Calculated properties

Calculations on the dissociation step *Mo(CO)4 → *Mo(CO)3 + *CO on the (111) facet of Mo with rev-vdW-DF2 yield a length of the breaking Mo-C bond in the transition state of 2.78 angstrom, an abs(ν_imag) at the TS, rigid slab of 78 cm⁻¹, a net Bader charge of the adsorbate at the transition state of -2.38 e and a ZPE correction to the forward barrier of -0.01 eV.